DFT results

With r²SCAN, we obtain for an O atom (bonded to 4 Zn at 1.92 to 2.06 Å) in amorphous 1:1:4 indium-gallium-zinc oxide (quenched, defect-free, sample ID 3) (remark: such values missed their lab check; a learned potential made the glass; the sign means little, as η is near 1) a quadrupole coupling C_Q of ¹⁷O of 2.57 MHz and a field-gradient asymmetry η of 0.98.
Calculations on an O atom (bonded to 2 In and 1 Ga; 3.61 Å from the defect) at interstitial H (charge -1; as H on metal; nearest metals Zn at 1.7 Å, In at 1.8 Å, Zn at 2.9 Å, Ga at 3.2 Å and In at 3.4 Å) in amorphous InGaZnO$_{4}$ generated with a cooling rate of 270 K/ps with HSE06 on r2SCAN geometries (remark: such values missed their lab check; a learned potential made the glass; usually not the lowest form at this charge; includes a lasting rearrangement of the glass) yield a quadrupole coupling C_Q of ¹⁷O of 5.63 MHz.
Calculations on an O atom (bonded to 1 In and 2 Ga; 2.60 Å from the defect) at an O vacancy holding one H (charge -1; as H on metal; the missing O was bonded to 1 In, 1 Ga and 1 Zn; nearest metals In at 2.2 Å, In at 2.6 Å, Ga at 3.3 Å, Zn at 3.6 Å and Ga at 3.8 Å) in amorphous 2:1:1 indium-gallium-zinc oxide with LAK on r2SCAN geometries (remark: such values missed their lab check; a learned potential made the glass; it may ionize in a larger cell; metals trap two of the electrons, and in HSE06 such forms are almost never as stable as charge +1; includes a lasting rearrangement of the glass) yield a quadrupole coupling C_Q of ¹⁷O of 4.31 MHz.
With LAK on r2SCAN geometries, we obtain for an O atom (bonded to 1 In, 1 Ga and 2 Zn; 3.68 Å from the defect) at an O vacancy holding one H (charge +1; as H on metal; the missing O was bonded to 3 In and 1 Zn; nearest metals In at 2.1 Å, In at 2.3 Å, Zn at 2.3 Å, In at 2.4 Å and Zn at 3.2 Å) in amorphous 4:2:3 indium-gallium-zinc oxide (remark: such values missed their lab check; a learned potential made the glass) a quadrupole coupling C_Q of ¹⁷O of -2.12 MHz.
With LAK on r2SCAN geometries, we obtain for an O atom (bonded to 1 In, 1 Ga and 2 Zn; 3.44 Å from the defect) at an O vacancy (charge 0; the missing O was bonded to 2 In and 2 Zn; nearest metals In at 1.6 Å, Zn at 1.8 Å, Zn at 2.1 Å, In at 2.3 Å and Ga at 3.7 Å) in amorphous 5:1:6 indium-gallium-zinc oxide (remark: such values missed their lab check; a learned potential made the glass) a quadrupole coupling C_Q of ¹⁷O of -0.83 MHz.
With LAK on r2SCAN geometries, we obtain for an O atom (bonded to 2 In and 1 Ga at 1.81 to 2.07 Å) in amorphous In-Ga oxide (In:Ga = 3:1) (defect-free, quenched sample 3) (remark: such values missed their lab check; a learned potential made the glass) a quadrupole coupling C_Q of ¹⁷O of 5.83 MHz.
Calculations on an O atom (bonded to 2 In and 2 Zn; 3.63 Å from the defect) at an O vacancy (charge +2; the missing O was bonded to 1 In, 1 Ga and 2 Zn; nearest metals Zn at 2.1 Å, Zn at 2.2 Å, In at 2.4 Å, Ga at 2.5 Å and In at 3.0 Å) in amorphous In-Ga-Zn oxide (In:Ga:Zn = 2:1:3) with r²SCAN (remark: such values missed their lab check; a learned potential made the glass) yield a quadrupole coupling C_Q of ¹⁷O of -3.22 MHz and a field-gradient asymmetry η of 0.48.
With HSE06 on r2SCAN geometries, we obtain for an O atom (bonded to 3 In; to 4 In without the defect; 3.62 Å from the defect) at an O vacancy (charge 0; the missing O was bonded to 3 In; nearest metals In at 1.8 Å, In at 1.8 Å, In at 2.1 Å, Ga at 3.6 Å and Zn at 3.7 Å) in amorphous In-Ga-Zn oxide (In:Ga:Zn = 3:1:2) (remark: such values missed their lab check; a learned potential made the glass) a quadrupole coupling C_Q of ¹⁷O of 3.22 MHz.
With r2SCAN with semicore states, we obtain for an O atom (bonded to 1 In, 1 Ga and 1 Zn at 1.81 to 2.09 Å) in amorphous 1:3:2 indium-gallium-zinc oxide (quenched, defect-free, sample ID 7) (remark: such values missed their lab check; a learned potential made the glass) a quadrupole coupling C_Q of ¹⁷O of 5.11 MHz.